DFT results

HSE predicts that Li<sub>3</sub>Y<sub>2</sub>ScS<sub>3</sub>Te<sub>3</sub> (P31m, No. 157) (remark: doubtful: it includes the strain energy of another functional's geometry) has an energy of mixing from LiYSTe and LiScSTe in the P3m1 structure of 4.804 meV/atom.